According to rev-vdW-DF2, solid W(C12H10N3)2(NtBu)2 (C12H10N3 has SMILES c1ccc(N=N[N-]c2ccccc2)cc1) (crystalline molecular solid, P-1 symmetry, primitive-cell Z = 2) has an average W–N bond length of 2.079 Å, a min. intermol. N-H dist. of 2.40 Å, a min. intermol. C-H dist. of 2.60 Å and a shortest intermolecular C···C distance of 3.20 Å.